Compound, Symmetry, Case, Functional, Remark, Result
β-silicon nitride, No. 176, "technetium-for-silicon substitution (TcSi), charge +2, spin 1/2, about Cs symmetry, nucleus: N with 2 Si at 1.79 Å and 1 Tc at 1.85 Å, 1.85 Å from the atom with the most spin", r2SCAN on HSE06 geometries, in a test radical the isotropic part was over 25% off the all-electron value, isotropic ¹⁴N hyperfine coupling a 10.9 MHz; axial ¹⁴N hyperfine coupling b (A∥ = a + 2b) 10.3 MHz
reactant complex of the gas-phase abstraction Ir(cod)Cp + CH3 → Ir(cyclo[CH2CH2CHCHCH2CHCHCH])Cp + CH4, -, "doublet; cod: 1,5-cyclooctadiene", r2SCAN-D4//ωB97X-D3(BJ), not checked against measurements, enthalpy at 298 K relative to the separated reactants -6.0 kJ/mol
Mn replacing Al at the coincidence-site interface joining the (110) face of NiAl to a graphene bilayer, -, "one solute atom per 1.04 nm², matched at 9:20 surface cells, rotated by 30°, graphene strained by 0.8% and -1.2%", RPBE+D4, "the same calculation in r2SCAN missed its lab check; an idealized interface, with no sites tried inside the graphene", Rice-Wang change in the work of separation per solute atom (negative if embrittling) (solute on the NiAl fracture surface) 0.01 eV
Cl diffusion along the coincidence interface of Ir(111) with bcc Ta(110), -, "matched at 6:5 surface cells, rotated by 19.5°, Ta strained by 0.8% and -1.3%", r2SCAN, "this method missed its lab check; an idealized interface; metastable, as the host can rebuild around the defect", segregation energy from its most stable site in bulk Ir (negative if bound) -1.74 eV